First-principles data

Task: estimate the r2SCAN+rVV10 result for a rearranged form of amorphous HfO2 with F, after adsorbing 3.3 HF per nm² (1.20 nm² cell) (remark: a rebuilt layer, which a real surface needn't reach; one patch of a glass that a learned potential made).
Answer: number of broken back bonds per cell 9

Task: estimate the r2SCAN+rVV10 result for copper (111) surface, bare before adsorption, with 18.2 × 10¹⁴ Cl atoms/cm² adsorbed (surface area of 0.66 nm² per cell) (remark: a rebuilt layer, which a real surface needn't reach; r2SCAN+rVV10's magnetism here may be an artefact).
Answer: number of broken back bonds per cell 38